First-principles data

Q: What does PET-OMat-S (machine-learned potential) give for m-hafnium dioxide?
A: The energy relative to the Pca21 structure is -28.53 meV/atom.

Q: What does WC give for anatase-type zirconium oxide (remark: doubtful: it includes the strain energy of another functional's geometry)?
A: The energy relative to the Pca21 structure is 37.49 meV/atom.